First-principles data

Compound  Space group  System  expt.  Method  Remark  Result
cubic Hf3 N4 V1  #221  -  -  DFT (PBEsol)  doubtful  formation energy -1.74 eV atom⁻¹
orthorhombic Pb4 S1 Se1 Te2  #25  -  -  optB86b-vdW  -  calculated lowest direct band-gap energy E$_{dir}$ 0.470 eV
rhombohedral As1 Hg2 I1  #160  -  -  PBE+D3(BJ)  without LO-TO splitting  ω$_{max}$(Γ) 189 1/cm
monoclinic Al1 Ga2 In3 N6  #8  at 8 GPa  -  SevenNet-l3i5 (machine-learned potential)  -  cell volume per atom 13.0 Å³/atom
orthorhombic niobium pentoxide  #59  -  Nb2O5 (orthorhombic, Pbam): band gap 3.5 eV  HSE06@PBE  -  calculated lowest direct band-gap energy E$_{dir}$ 4.791 eV
orthorhombic C1 N3 Ti8  #21  +1% biaxial strain in the (001) plane  -  DFT (PBE)  -  N(E) within ~0.4 eV of E$_F$ 0.502 states/eV per atom
rhombohedral Al5 As4 P1  #160  -  -  SevenNet-0+D3(BJ) (machine-learned potential)  -  VRH shear modulus G 34.39 GPa; Young's modulus (Voigt–Reuss–Hill average) 90.12 GPa; Voigt-Reuss-Hill Poisson ratio ν$_{VRH}$ 0.310; H$_V$ (empirical estimate) 5.192 GPa; polycrystalline P-wave velocity 5.996 km/s; aggregate shear-wave velocity V$_S$ 3.144 km/s
rhombohedral Sb2 V3  #166  -1% biaxial strain in the (0001) plane  -  MACE-MPA-0 (machine-learned potential)  -  energy relative to the unstrained structure 2.388 meV atom⁻¹; mean in-plane stress (negative in compression) -2.191 GPa